[Cd(C₂H₈N₂)(OH)(H₂O)₂]+ (solvent: water), distorted trigonal bipyramidal, singlet, ligand bound by 2 amine N; ligand, in any protonation state: ethylenediamine
functional: ωB97M-V/SMD//B3LYP-D4 with no outer waters
lowest Wiberg bond order from Cd to the ligand's amine N: 0.15
largest Cd–N(amine) Wiberg bond index of the ligand: 0.17
bond order between cadmium and coordinated OH⁻ from Wiberg analysis: 0.27
WBI_min(Cd–OH2): 0.06
maximum Cd–OH₂ Wiberg bond index: 0.07